According to DFT (r2SCAN), the (11-20) surface plane of As1 In1 Mg4 Se4 (space group R3m) has an ionization potential of 5.58 eV.
At the DFT (r2SCAN) level, the (001) surface of alpha-SnO (space group P4/nmm) shows an ionization potential of 4.50 eV. Experimentally, SnO (P4/nmm) has an ionisation energy of 4.65 eV (film, p-type, measured in air, photoelectron spectroscopy in air).
At the DFT (r2SCAN) level, the (100) surface of HgS (space group C2/c) shows an ionization potential of 6.05 eV. In the lab, HgS (phase not stated) shows an ionisation energy of 5.9 eV (photoelectric threshold).
According to DFT (r2SCAN), the (2-1-12) surface plane of Al1 O6 Sc1 Te1 (space group P312) has an ionization potential of 7.14 eV.
At the DFT (r2SCAN) level, the (1 0 0) surface plane of La1 O1 Se1 (space group Cmce) shows an ionization potential of 4.96 eV.
According to DFT (r2SCAN), the (0001) surface plane of Ge2 I2 Te1 (space group R-3m) has an ionization potential of 5.58 eV.
At the DFT (r2SCAN) level, the (1 0 1) surface plane of PbBrF (lead fluorobromide) (space group Pnma) shows an ionization potential of 6.66 eV.
At the DFT (r2SCAN) level, the (1 3 1) surface plane of Ca5 P8 (space group C2/m) shows an ionization potential of 4.37 eV.
At the DFT (r2SCAN) level, the (0001) surface plane of Al2 B2 O12 Zr3 (space group R-3) shows an ionization potential of 7.42 eV.
According to r²SCAN+rVV10, the (1 0 0) surface plane of Ba3 Mg1 S3 Te2 (space group P21) has an ionization potential of 3.83 eV.
According to DFT (r2SCAN), the (1 0 0) surface plane of Al1 Ga2 P3 (space group Pmma) has an ionization potential of 5.22 eV.
According to DFT (r2SCAN), the (0 1 0) surface plane of Bi1 Fe2 Gd1 O6 (space group Pmn21) has an ionization potential of 5.60 eV.
According to DFT (r2SCAN), the (120) surface of CsTaO3 (space group Pbcm) has an ionization potential of 6.51 eV.
According to DFT (r2SCAN), the (0 1 0) surface plane of Br4 Cl2 Ge1 Hf1 (space group Cm) has an ionization potential of 7.16 eV.
At the DFT (r2SCAN) level, the (1 0 0) surface plane of O19 Pb4 Ta6 (space group I23) shows an ionization potential of 7.12 eV.
At the DFT (r2SCAN) level, the (3 0 -1) surface plane of CaCO3 (calcium carbonate) (space group C2) shows an ionization potential of 6.18 eV.